First-principles data

single interstitial Ag atom in a-Zn2SiO4, charge state +1, averaged over cells; HSE06 on r2SCAN geometries (remark: not checked against measurements; a learned potential made the glass); effective migration barrier over 10 Å, measured from the lowest site: 1.88 eV
interstitial Ag atom in fluorinated silicate glass (SiOF) containing 7% F, charge state 0, averaged over cells; PBEsol on r2SCAN geometries (remark: not checked against measurements; the glass is a bond-switching model); effective migration barrier over 10 Å, measured from the lowest site: 0.61 eV
single interstitial Ca atom in a-Ga2O3, charge state +2, averaged over cells; DD-PBE0 on r2SCAN geometries (remark: not checked against measurements; a learned potential made the glass; a lower path may be missing); effective migration barrier over 10 Å, measured from the lowest site: 3.36 eV
an extra Ni atom in amorphous Y2O3, charge +1, mean over cells; r2SCAN+rVV10 on r2SCAN geometries (remark: not checked against measurements; a learned potential made the glass; a lower path may be missing); effective migration barrier over 10 Å, measured from the lowest site: 2.54 eV